In2GaAlSb4 (Cm, No. 8) was studied in LAK (remark: doubtful: it includes the strain energy of another functional's geometry), where its formation enthalpy equals -0.3 eV atom⁻¹.